Simulation summary

At the r²SCAN level, Sn₇Ni₅ in I4mm shows a real part ε1 of the complex permittivity for 633 nm light of -0.77 and an Im(ε) at 633 nm of 21.
At the r²SCAN level, La4Pd2Cu5 in P2/m shows a real part ε1 of the complex permittivity for 633 nm light of -4.5 and an Im(ε) at 633 nm of 13.
According to r²SCAN, Ga₂RhCa in Cmcm has a real part ε1 of the complex permittivity for 633 nm light of -6.7 and an Im(ε) at 633 nm of 9.0.
According to r²SCAN, Co₃HfB₂ in P6/mmm has a real part ε1 of the complex permittivity for 633 nm light of -3.3 and an Im(ε) at 633 nm of 24.
According to r²SCAN, Al₉Fe₄TbSi₆ in P4₂/nmc has a real part ε1 of the complex permittivity for 633 nm light of 21 and an Im(ε) at 633 nm of 29.
According to r²SCAN, ZnAuHf₄ in P4/mmm has a real part ε1 of the complex permittivity for 633 nm light of 5.0 and an Im(ε) at 633 nm of 24.
At the r²SCAN level, CoSc₂P in P2₁/m shows a real part ε1 of the complex permittivity for 633 nm light of -0.34 and an Im(ε) at 633 nm of 24.
According to r²SCAN, GaSc₃N in Pm-3m has a real part ε1 of the complex permittivity for 633 nm light of 2.4 and an Im(ε) at 633 nm of 26.
According to r²SCAN, AgNi₄Sc₅ in P4/mmm has a real part ε1 of the complex permittivity for 633 nm light of -0.91 and an Im(ε) at 633 nm of 7.0.
At the r²SCAN level, VSb2 in I4/mcm shows a real part ε1 of the complex permittivity for 633 nm light of 16 and an Im(ε) at 633 nm of 26.
At the r²SCAN level, V₃TiC in Pnma shows a real part ε1 of the complex permittivity for 633 nm light of 2.4 and an Im(ε) at 633 nm of 25.
According to r2SCAN+rVV10, Sc2SbTe in P63/mmc has a real part ε1 of the complex permittivity for 633 nm light of 6.0 and an Im(ε) at 633 nm of 9.0.